First-principles data

Compound & Space group & Theory & Net spin moment (with spin-orbit coupling) [μB per formula unit] \\
\hline
La5CuPb3 & P6_3/mcm, No. 193 & r²SCAN & 1.87 \\
RbLi2SnF8 & P-1, No. 2 & r²SCAN & 1.00 \\
Sr4ZnIr3O12 & P-1, No. 2 & r²SCAN & 4.18 \\
AgMnTe3 & C2/c, No. 15 & r2SCAN+rVV10 & 3.85 \\